We ran r2SCAN with HSE06 band edges on an arsenic interstitial defect in ordered Mg₀.₁₂₅Zn₀.₈₇₅Se in #216 (alloy with ordered site occupancies) (remark: a lower state may be missing; such peaks were too low in GaN) and found that its Eem (radiative h⁺ capture, initial charge 0) is 0.58 eV.